DFT results

* Ta<sub>4</sub>GeB<sub>2</sub>As (No. 187): DFT (r2SCAN) ε<sub>2</sub>^inter(3 eV) 13, ε<sub>2</sub>^inter(5 eV) 14
* TiFeRh2 (P4/mmm): DFT (r2SCAN) ε<sub>2</sub>^inter(3 eV) 32, ε<sub>2</sub>^inter(5 eV) 8.1
* NaAuSn (No. 62): DFT (r2SCAN) ε<sub>2</sub>^inter(3 eV) 9.2, ε<sub>2</sub>^inter(5 eV) 3.8
* D019 WCo<sub>3</sub>: DFT (r2SCAN) ε<sub>2</sub>^inter(0.5 eV) 39, ε<sub>2</sub>^inter(0.75 eV) 43, ε<sub>2</sub>^inter(1 eV) 56, ε<sub>2</sub>^inter(1.25 eV) 50, ε<sub>2</sub>^inter(1.5 eV) 48, ε<sub>2</sub>^inter(2 eV) 44